Relaxed structures from a DFT study of the reaction O-H* + SnCl4 → O-SnCl3* + HCl (first ligand exchange) on α-cristobalite SiO2(101) with 4.9 single silanols per nm²

They can include metastable forms, forms that only their symmetry keeps from distorting, and reference structures, such as a clean host or a free molecule. Many lattices were held, and may come from another functional. Learned potentials proposed many of the starting structures, and made any amorphous part.

A slab (3 Cl, 15 H, 64 O, 32 Si and 1 Sn atoms), relaxed in r2SCAN+rVV10 with the first 40 atoms held:
115
Lattice="12.8567 0 0 -2.0524 12.6918 0 0 0 25" pbc="T T F"
H 7.08 2.814 6
H 3.353 5.987 6
H -0.375 9.16 6
H 8.755 12.333 6
H 1.73 0.184 6.474
H 10.859 3.357 6.474
H 7.132 6.53 6.474
H 3.405 9.703 6.474
O 5.86 1.102 7.332
O 2.133 4.275 7.332
O 11.262 7.448 7.332
O 7.535 10.621 7.332
Si 6.589 2.542 7.355
Si 2.862 5.715 7.355
Si -0.866 8.888 7.355
Si 8.264 12.061 7.355
Si 2.254 0.294 7.843
O 9.266 0.518 7.774
Si 11.383 3.467 7.843
O 5.539 3.691 7.774
Si 7.656 6.64 7.843
O 1.812 6.864 7.774
Si 3.929 9.813 7.843
O 10.942 10.037 7.774
O 0 2.816 7.898
O 9.129 5.989 7.898
O 5.402 9.162 7.898
O 1.675 12.335 7.898
Si 5.232 0.017 8.345
O 2.383 1.84 8.29
Si 1.505 3.19 8.345
O 11.512 5.013 8.29
Si 10.634 6.363 8.345
O 7.785 8.186 8.29
Si 6.907 9.536 8.345
O 4.058 11.358 8.29
O 7.806 2.577 8.414
O 4.078 5.75 8.414
O 0.351 8.923 8.414
O 9.48 12.096 8.414
Si 9.104 1.719 8.848
Si 10.778 11.24 8.847
O 10.409 2.671 8.867
Si 5.379 4.894 8.852
O 6.682 5.848 8.866
Si 1.648 8.065 8.852
O 2.955 9.017 8.868
O -0.772 12.191 8.868
O 5.269 0.646 9.835
O 1.557 3.814 9.831
O 10.652 7.003 9.827
O 6.949 10.157 9.832
O 8.894 1.132 10.337
O 1.422 7.498 10.348
O 10.556 10.674 10.342
O 5.19 4.326 10.353
O 0.112 2.115 11.216
O 1.828 11.606 11.201
Si 4.641 0.347 11.29
Si 0.907 3.526 11.276
O 9.27 5.308 11.265
Si 10.031 6.738 11.291
O 5.518 8.476 11.264
Si 6.317 9.884 11.286
O -0.112 4.725 11.626
O 5.284 11.083 11.625
O 3.61 1.527 11.68
O 9.006 7.926 11.67
Si 9.437 1.323 11.849
Si 5.709 4.502 11.878
Si 1.953 7.643 11.871
Si 11.092 10.843 11.856
O 10.902 0.669 12.012
O 3.431 7.016 12.001
O -0.296 10.185 11.992
O 7.182 3.876 12.066
O 9.572 2.88 12.244
Si 12.431 1.071 12.334
O 5.807 6.054 12.314
O 2.072 9.199 12.317
Si 1.235 10.58 12.306
O -1.613 12.398 12.285
O 5.806 0.337 12.416
O 2.064 3.503 12.405
Si 8.721 4.252 12.371
O 11.224 6.748 12.382
Si 4.953 7.422 12.365
O 7.477 9.899 12.408
O 8.411 0.546 12.834
Si 3.409 2.695 12.789
O 4.684 3.688 12.828
Si -0.341 5.857 12.763
O 0.945 6.838 12.846
Si 8.814 9.07 12.81
O 10.079 10.076 12.846
Si 5.107 12.216 12.764
O 1.404 11.363 13.712
O -0.285 1.793 13.791
O 8.849 4.88 13.861
O 5.137 8.031 13.859
H 4.912 8.955 14.022
H 9.74 5.048 14.196
O -0.69 5.14 14.18
O 4.944 11.452 14.197
O 3.152 2.066 14.268
H -0.381 4.232 14.293
O 8.689 8.452 14.297
H 0.347 1.401 14.406
H 7.99 7.808 14.45
H 3.915 1.94 14.84
H 5.51 11.74 14.916
Sn 0.999 11.367 15.585
Cl -1.157 12.107 15.918
Cl 1.245 9.251 16.425
Cl 4.527 0.12 16.609
